formula  system  functional  remark  result
bare Mo(110) versus amorphous Si<sub>3</sub>N<sub>4</sub> with 4.3 NH<sub>2</sub> and 4.3 NH per nm²  initial uptake of MoCl5 after the inhibitor tris(dimethylamino)(methyl)silane (100 Pa; a full layer wherever it stays), precursor at 10 Pa  transition-state theory on optB88-vdW//r2SCAN+rVV10 (no better than guessing on published processes)  r2SCAN+rVV10 missed its lab check on sticking probabilities; first steps on ideal surfaces, not a film's selectivity; one patch of a glass that a learned potential made; the limits are for a further step that takes 1 s or no time; the slab has a lower form; this approach missed its lab check on selectivity; uptake on Mo(110) may be too high; uptake on Si3N4 may be too high  lower bound on the base-10 logarithm of the uptake rate on Mo(110) relative to Si<sub>3</sub>N<sub>4</sub> at 400 °C -1.9; log10(uptake rate on Mo(110) / uptake rate on Si<sub>3</sub>N<sub>4</sub>) at 400 °C, upper limit 0.0
C diffusion into the stepped Ir(211) surface  1.4 C atoms/nm², from its most stable site on the surface to that up to 2.15 Å deep  rev-vdW-DF2 + harmonic transition-state theory  -  lg(k/s⁻¹) at 200 °C 0.0; lg(k/s⁻¹) at 300 °C 2.3; lg(k/s⁻¹) at 400 °C 3.9
AlN  oxygen at an interstitial site, neutral  r2SCAN + T-matrix  not checked against measurements  ν<sub>res</sub> for phonon scattering 5.0 THz
Ru growth on Ru(10-11) by thermal ALD, half-cycle A: Ru(tmm)(CO)<sub>3</sub>, half-cycle B: HCOOH  doses: 10 Pa for 2 s then 100 Pa for 10 s, with 5 s purges, tmm: trimethylenemethane  a mean-field microkinetic model on r2SCAN+rVV10//rev-vdW-DF2 (worse than guessing on published processes)  this model missed its lab check; the model has no sink for the precursor's carbon, so any that stays limits growth  low-temperature edge of the ALD window for temperatures scanned from 50 to 400 °C 375 °C
reaction Ni(iPr-dad)2* → Ni(CH3CH(CH3)NCHCNCH(CH3)CH3)(iPr-dad)* + H* on Si-terminated NiSi2(111)  iPr-dad: 1,4-diisopropyl-1,4-diazabutadiene  harmonic transition-state theory on r2SCAN+rVV10//rev-vdW-DF2  the same calculation in rev-vdW-DF2 missed its lab check on barriers  log10 of the forward rate constant in s⁻¹ at 200 °C 0.9; log10 of the forward rate constant in s⁻¹ at 300 °C 2.9; log10 of the forward rate constant in s⁻¹ at 400 °C 4.4; lg(k<sub>rev</sub>/s⁻¹) at 300 °C, site-normalised, unit coverages -19.0; log10 of the reactive sticking coefficient at 300 °C -4.2
Ruddlesden-Popper form of Sr<sub>2</sub>TiO<sub>4</sub>  (001) film clamped to the lattice of SrRuO3, space group I4/mmm, the ideal Ruddlesden-Popper cell's axes a ≤ b  r2SCAN+rVV10  not checked against measurements  lattice constant a 3.910 angstrom; unit-cell edge length b 3.910 angstrom; cell parameter along the c axis 12.485 angstrom; V<sub>cell</sub>/Z 95.42 Å3; average bond angle at the anions bridging octahedra 180.0 deg
phosphosilicate glass with one P to eight Si (modelled as Si32P4O74)  one N2 molecule, at one cell's lowest site, centred 2.99 Å from the nearest atom of the undisturbed glass, closest contact N to O 2.92 Å, at rest  r2SCAN+rVV10  the glass is a bond-switching model  guest harm. vib. freq. (highest, glass fixed) 2490 1/cm; rigid-host harmonic frequency ω of guest mode 2 (in descending order of frequency) 140 1/cm; harmonic wavenumber ν̃ of the 3rd highest guest mode in a rigid glass matrix 100 1/cm; 4th highest harmonic frequency of the guest (host atoms fixed) 80 1/cm; 5th highest harmonic frequency of the guest (host atoms fixed) 50 1/cm; 6th highest harmonic frequency of the guest (host atoms fixed) 40 1/cm
clean W(110)  pinacolborane adsorbed, 1.13 nm² cell  r2SCAN+rVV10  -  shortest B–W distance between the molecule and the surface (B in the molecule, W in the surface) 2.29 angstrom; shortest H–W distance between the molecule and the surface (H in the molecule, W in the surface) 1.81 angstrom; shortest O–W distance between the molecule and the surface (O in the molecule, W in the surface) 2.24 angstrom; Δd<sub>max</sub>(B–H)/d<sub>0</sub> upon adsorption 18 %; net QTAIM (Bader) charge of the adsorbed species -0.73 e
the reaction OSiO* → SiO* + O* on Al-terminated θ-CuAl2(001)  -  optB88-vdW//rev-vdW-DF2  not checked against measurements; the surface itself rearranges  reaction energy for separately adsorbed reactants and products -0.08 eV
Si in place of one Rh atom 4.5 Å below the stepped Rh(211) surface  -  BEEF-vdW on rescaled rev-vdW-DF2 geometries  the same calculation in rev-vdW-DF2 missed its lab check on pure metals  substitution energy of Si for Rh relative to bulk Si and bulk Rh -1.15 eV
hydroxylated (-111) surface of monoclinic ZrO<sub>2</sub> with 4.5 bridging OH groups per nm²  surface Zr atom (bonded to 6 O, and to S of the adsorbate; 1.2 Å below the adsorbate-free surface's top heavy atom) beside reacted BuSH (split into C4H9S (on Zr) and H (on O)), coverage 0.75 per nm²  PBEsol ΔSCF on r2SCAN+rVV10 geometries  its lab check passed, but had no case like this; other products may be lower; less sure for a transition metal in a compound  zirconium 3d5/2 core-electron binding energy shift (ΔCEBE) from the same level in the substrate -0.07 eV
gas-phase electron-impact dissociative ionization e + ReO<sub>2</sub>Br → ReOBr⁺ + O + 2e  -  r2SCAN-D4//ωB97X-D3(BJ)  not checked against measurements  thermodynamic energy threshold E<sub>thr</sub> at 0 K 15.69 eV
the aqueous conversion of [Cu(C4H13N3)(H2O)]⁺ (roughly tetrahedral, singlet, ligand bound by 3 amine N) to [Cu(C4H13N3)(H2O)2]⁺ (seesaw, singlet, ligand bound by 2 amine N)  balanced by liquid water; ligand, in any protonation state: diethylenetriamine  r2SCAN-D4/SMD//B3LYP-D4 with no outer waters  not checked against measurements  ΔG° at 25 °C 11.5 kJ/mol
Si-Si scission by HF(aq) (Si model cluster: Si(SiH<sub>3</sub>)F<sub>2</sub>-SiH<sub>3</sub>)  no further explicit waters, etchant at 1 mol/L, direct path with no adduct  ωB97M-V/SMD//B3LYP-D4  this method missed its lab check  electronic part (gas phase) of the Gibbs activation barrier at 25 °C 127.5 kJ/mol; implicit-solvent correction to the activation free energy at 25 °C 7.7 kJ/mol; zero-point component ΔE<sub>ZPE</sub> of the Gibbs activation energy at 25 °C -2.6 kJ/mol; thermal correction to ΔH‡ at 25 °C (ZPE not included) -2.6 kJ/mol; entropic contribution (−TΔS‡) to the Gibbs free energy of activation at 25 °C 34.1 kJ/mol
Al(dmap)Cl2 adsorbed on Al/Ni-terminated NiAl(110)  dmap: 1-dimethylamino-2-propoxide  rev-vdW-DF2  an adsorbate has partly split  ΔZPE of adsorption 0.01 eV; net atoms-in-molecules (AIM) charge of the adsorbate -0.41 e; adsorbate-induced work function change, one adsorbate per 1.64 nm² -0.90 eV; largest harmonic frequency of the adsorbed species 3074 1/cm
hexagonal SiC (4H, P6₃mc) containing 7.6×10²⁰ Ge atoms/cm³ in place of 1.56% of the C atoms  periodic array of neutral dopants, site beside 4 Si (quasi-cubic), at the undoped r2SCAN lattice, site symmetry 3m, no spin-orbit coupling  LAK on r2SCAN geometries  not checked against measurements; another form is close in energy, and other methods may prefer it; the valence band edge is ill-defined  calculated mean energy of the in-gap impurity band above the valence band maximum 0.27 eV; calculated E<sub>bottom</sub>(in-gap impurity band) − E<sub>V</sub> 0.01 eV; calculated in-gap impurity band top (VBM = 0) 0.45 eV; in-gap impurity band (IB) occupancy 100 %; Ge contribution to the impurity band in the band gap 24 %; degree of localisation of the in-gap impurity band on the atoms neighbouring Ge 17 %